Calculations on MnSe (P63/mmc) with GGA-PBEsol yield a net spin moment of 0.0 μB/atom.

With GGA-PBE, we obtain for Li3AsO4 (Pmn2_1) (+1% biaxial strain in the (001) plane) a cell volume per atom of 11 Å³ per atom.

Calculations on a two-dimensional structure of ZrSnS4 (-0.5% biaxial strain in its plane) with GGA-PBE yield an E_strain of 0.534 meV/atom and a mean normal membrane stress (tension positive) of -0.409 N/m.

Calculations on BiSbO4 (Cmmm) (+2.4% uniaxial strain along [001], other dimensions held) with GGA-PBE yield an E_strain of 6.798 meV/atom and a longitudinal stress in uniaxial tension (+) or compression (−) of 6.317 GPa.

Calculations on NbMo5N6 (C2/m) (-3% uniaxial strain along [001]) with PET-OMat-S (machine-learned potential) yield an E_strain of 17.89 meV/atom and a longitudinal stress in uniaxial tension (+) or compression (−) of -18.99 GPa.

Calculations on SnGeO2Se2 (Cmmm) (on the lattice of SnGeO2S2) with GGA-PBE yield a theoretical E_gap of 0.0 eV.

With r²SCAN, we obtain for Hf3ZrMoWN6 (R3) (+2.4% biaxial strain in the (0001) plane) a unit-cell parameter a of 5.341 angstrom, a unit cell dimension c of 17.08 angstrom, a calculated density of 11.69 g/cm3, an average distance from each atom to its closest neighbor of 2.248 angstrom, a distance from tungsten to the closest atom in its first coordination shell of 2.220 angstrom and a maximum first-shell bond length around tungsten of 2.274 angstrom.

Calculations on RbCr8O16 (P-1) with PBE+U yield an E_form of -2.1 eV atom⁻¹.

Calculations on Fe2Rh3Ge3 (Pbam) with GGA-PBE yield a net spin moment of 0.0 μB/atom.

With r²SCAN, we obtain for NaBaHfBiO6 (F-43m) (-1.5% uniaxial strain along [110]) (remark: doubtful) an average electron effective mass of 0.36 mₑ.

With PBE+D3, we obtain for SnGeSi2Se8 (Pmmm) a theoretical E_gap of 0.0 eV.

With GGA-PBEsol, we obtain for Zr4CAs4 (I4/mmm) (+4.5% biaxial strain in the (001) plane, other dimensions held) an E_strain of 63.09 meV/atom and a mean biaxial stress (tension positive) of 8.058 GPa.

With HSE06@PBE, we obtain for a two-dimensional structure of GeSb2Te4 (remark: doubtful) an E_vac − E_CBM of 4.4 eV.

With MACE-MPA-0 (machine-learned potential), we obtain for TiV (P-6m2) (remark: without LO-TO splitting) a maximum zone-center phonon frequency (no LO-TO splitting) of 107 cm^-1.

Calculations on MoSeTe (P-6m2) (-2.25% biaxial strain in the (0001) plane) with SevenNet-0+D3(BJ) (machine-learned potential) yield an E_strain of 13.32 meV/atom and a mean biaxial stress (tension positive) of -4.380 GPa.

With GGA-PBEsol, we obtain for Ge2GaSb3Te4Se4 (Cm) a calculated density of 6.066 g/cm3, an average distance from each atom to its closest neighbor of 2.693 angstrom, a unit-cell parameter a of 12.55 angstrom, a b-axis lattice constant of 5.709 angstrom, a unit cell dimension c of 11.96 angstrom and a β (conventional cell) of 116.0 degrees.